Calculated properties

At the HSE06 on r2SCAN+rVV10 geometries level, non-polar orthorhombic (Pbcn) HfO2 with Al on 6.25% of the cation sites and compensating vacancies on 1.56% of the O sites (stress-free, one quasi-random Hf30Al2O63 cell) (remark: not checked against measurements) shows a calculated Eg (counting any defect levels) of 5.51 eV. At the HSE06-D3//r2SCAN+rVV10 level, H2O2 on Si(100)-(2×1) where every dimer carries one NH2 on one atom and one H on the other, the NH2 always on the same side of the row (coverage 0.85 per nm², reacted: split into OH2 (unbound) and O (on Si), 1 O-O and 1 O-H bonds opened and 1 O-H bond formed) (remark: not checked against measurements; other products may be lower) shows a reactive chemisorption energy, gas-phase reference (negative = exothermic) of -5.82 eV. At the transition-state theory on r2SCAN+rVV10 level, MoCl5 adsorbed on a full inhibitor layer of trimethoxy(propyl)silane (bound by Si(nPr)(OMe)3 → SiC5H13O2* + CH3O*; 1.3 per nm²) on pristine C54-TiSi2(001) (1.57 nm² supercell, gas pressure 10 Pa) (remark: not checked against measurements; the inhibitors move aside, over an unknown barrier; the slab has a lower form; with estimated vibrations) shows a lg θeq for molecular adsorption at 400 °C, with no reactions considered of 0.0. According to DFT-r2SCAN, an In atom (bonded to 6 O; 3.20 Å from the defect) at interstitial H (charge +1; as a hydroxyl; nearest metals Zn at 2.3 Å, Zn at 2.5 Å, In at 2.5 Å, In at 2.7 Å and In at 2.9 Å) in amorphous 5:1:6 indium-gallium-zinc oxide (remark: not checked against measurements; a learned potential made the glass; without the cell's charged background, about 0.2 eV higher per unit of positive charge; with the core hole its sign may differ) has an initial-state In 1s core-level shift (CLS) from the mean In binding energy in the defect-free film of -0.25 eV and an initial-state ΔBE(In 1s) vs. the same atom without the defect of 0.08 eV.